Calculated properties

Q: What does r2SCAN meta-GGA give for MnNi (space group R-3m)?
A: The mean density of states in a window of roughly ±0.2 eV centred on E_F is 1.492 states/eV per atom and the avg. Fermi velocity v_F is 3.021 10⁵ m/s.